{"formula": "amorphous In-Ga oxide (In:Ga = 1:1)", "case": "Ga atom (bonded to 4 O; 2.45 Å from the defect) at interstitial H (charge +1; as a hydroxyl; nearest metals In at 2.4 Å, Ga at 2.4 Å, Ga at 2.5 Å, In at 2.6 Å and In at 3.8 Å)", "xc": "r²SCAN", "remark": "not checked against measurements; a learned potential made the glass; without the cell's charged background, about 0.2 eV higher per unit of positive charge; with the core hole its sign may differ", "initial-state ΔBE(Ga 1s) vs. the Ga mean in the defect-free film [eV]": 0.30, "initial-state ΔBE(Ga 1s) vs. the same atom without the defect [eV]": 0.28}